Calculated properties

Crystal, Space group, Case, Theory, Calculated smallest direct gap [eV], observed
tantalum vanadium oxide Ta3VO10, No. 6, under 8 GPa pressure, DFT-PBEsol, 1.121, -
GaN (gallium(III) nitride), No. 42, -, HSE06@PBE, 2.871, GaN (P63mc): band gap = 3.39 eV (300 K)